Task: estimate the r²SCAN result for an ordered alloy with Sc on 1 of 8 Al sites in AlN (P63mc) (wurtzite structure, neutral Al7ScN8 cell of symmetry P3m1, in shear on (10-10) along [-12-10], other stresses relaxed).
Answer: elastic strain energy per atom at a shear strain of 21% 129.3 meV atom⁻¹ and elastic strain energy per atom at a shear strain of 24.5% 162.2 meV atom⁻¹